[r2SCAN meta-GGA] Mg3AuGa3 [C2/m, #12], recoil-free γ-ray resonance absorption by gold-197: quadrupole splitting ΔEQ of Au = -2.19 mm/s, EFG tensor eigenvalue Vzz for Au = -19.0 ×10²¹ V/m², asymmetry parameter η of the Au EFG tensor = 0.72
[r2SCAN meta-GGA] Mg4IrPtSn2 [P-6m2], 193Ir Mössbauer spectrum: quadrupole splitting ΔEQ of Ir = -0.47 mm/s, EFG tensor eigenvalue Vzz for Ir = -3.07 ×10²¹ V/m², asymmetry parameter η of the Ir EFG tensor = 0.00
[r2SCAN meta-GGA] Ba6Fe8S15 [I4/m, #87]: ΘCW = -176 K
[r2SCAN meta-GGA] La8AuGa2 [C2/m, #12]: EFG tensor eigenvalue Vzz for Au = 6.15 ×10²¹ V/m², asymmetry parameter η of the Au EFG tensor = 0.93, Au quadrupolar coupling magnitude = 81.3 MHz, maximum gold nuclear quadrupole resonance (NQR) frequency = 46.1 MHz
[r2SCAN+rVV10] Ac2HgO2S2 [P-3m1, #164]: EFG tensor eigenvalue Vzz for Hg = -76.0 ×10²¹ V/m², asymmetry parameter η of the Hg EFG tensor = 0.00, Hg quadrupolar coupling magnitude = 711 MHz, maximum mercury nuclear quadrupole resonance (NQR) frequency = 356 MHz
[r2SCAN meta-GGA] CaLa3Ir [P-1, #2]: asymmetry parameter η of the Ca EFG tensor = 0.49, EFG tensor eigenvalue Vzz for Ir = -28.8 ×10²¹ V/m², asymmetry parameter η of the Ir EFG tensor = 0.11
[r2SCAN+rVV10] P63mc MoN(10-10) on I-42m Cu2ZnGeSe4(001): dipole-induced potential shift at the interface = 0.35 eV
[r2SCAN meta-GGA] PtZn2 [Cmcm]: fraction of daylight transmitted by a 10-nm-thick film = 30 %
[r2SCAN meta-GGA] Na2DyBiS4 [P2/m, #10] (remark: 4f levels left out): calculated Eg^SOC = 1.92 eV, calculated minimum direct band gap with spin-orbit coupling = 2.03 eV
[r2SCAN + spin-orbit coupling] VPdPt [Imm2, #44]: orbital contribution to the V magnetic moment with spins oriented along the c axis = 0.058 μB, orbital contribution to the Pt magnetic moment with spins oriented along the c axis = 0.012 μB, local orbital moment on V with [0.07 1 0] as the spin quantisation axis = -0.001 μB, local orbital moment on Pd with [0.07 1 0] as the spin quantisation axis = 0.003 μB, local orbital moment on Pt with [0.07 1 0] as the spin quantisation axis = 0.024 μB
[r2SCAN meta-GGA] SrIr2Al10 [Cmcm, #63]: EFG tensor eigenvalue Vzz for Ir = 6.47 ×10²¹ V/m², asymmetry parameter η of the Ir EFG tensor = 0.58
[r2SCAN+U] MnRhSbO6 [C2/c, #15]: net magnetic moment μ = 0.33 μ_B/atom
[r2SCAN meta-GGA] MgxCu1−xO (x = 0.75) [Fm-3m, #225], random solid solution: net spin magnetization = 0.00 μ_B/atom, deviation from Vegard's law, (V − V_Vegard)/V_Vegard = 1.0 %
[r2SCAN meta-GGA] CsIrP4O12 [P2_1, #4]: EFG tensor eigenvalue Vzz for Ir = -4.03 ×10²¹ V/m², asymmetry parameter η of the Ir EFG tensor = 0.17
[r2SCAN+rVV10] Ge4Te3Se [R3m]: rms vibrational amplitude of germanium in the c direction at 298 K = 0.115 Å, rms vibrational amplitude of germanium in a direction perpendicular to c at 298 K = 0.119 Å, rms vibrational amplitude of tellurium in the c direction at 298 K = 0.105 Å, rms vibrational amplitude of tellurium in a direction perpendicular to c at 298 K = 0.100 Å, rms vibrational amplitude of selenium in the c direction at 298 K = 0.125 Å, rms vibrational amplitude of selenium in a direction perpendicular to c at 298 K = 0.118 Å
[r2SCAN meta-GGA] Tl3MgHg2F9 [P-3m1, #164]: Hg quadrupolar coupling magnitude = 15.9 MHz, maximum mercury nuclear quadrupole resonance (NQR) frequency = 7.94 MHz